Calculated properties

## indium phosphide (InP), (110) surface slab, thickness t ≈ 10 Å
PBE results
unit cell dimension a: 3.909 Å
unit-cell parameter b: 5.528 Å
mean nearest-neighbour distance: 2.692 Å
thickness between the outermost atoms: 7.746 Å